Pt$_{2}$In$_{3}$, (0001)-oriented film, around 11 Å in thickness; r2SCAN (remark: doubtful); work function 4.17 eV
Sc5GaTe4 (I4/m), (100) surface, 9.1 Å film; r²SCAN+SOC; work function 3.29 eV